Task: estimate the r²SCAN result for KGaF4 (Cmcm).
Answer: G 26 GPa and E-modulus 68 GPa

Q: What does r2SCAN+rVV10 give for LuCs3Cl6 (P21/c, monoclinic)?
A: The calculated density is 3.59 g/cm3, the E_hull (compound itself excluded from the hull) is 34 meV atom⁻¹ and the energy of cohesion is 3.99 eV per atom.